DFT results

Ga2Se4Te (space group No. 87) | r2SCAN+rVV10 | mean Bader atomic volume of gallium: 13.8 Å3 | mean Bader atomic volume of tellurium: 32.8 Å3 | mean Bader atomic volume of selenium: 30.0 Å3
ZnAs2 (space group I4122) | DFT (r2SCAN) | mean Bader atomic volume of zinc: 15.9 Å3 | mean Bader atomic volume of arsenic: 24.3 Å3
ClGdO4W (space group No. 12) | DFT (r2SCAN) | mean Bader atomic volume of gadolinium: 14.5 Å3 | mean Bader atomic volume of tungsten: 11.5 Å3 | mean Bader atomic volume of oxygen: 16.5 Å3 | mean Bader atomic volume of chlorine: 31.4 Å3
Al3C3Y (space group No. 194) | DFT (r2SCAN) | mean Bader atomic volume of yttrium: 12.9 Å3 | mean Bader atomic volume of aluminum: 4.5 Å3 | mean Bader atomic volume of carbon: 20.3 Å3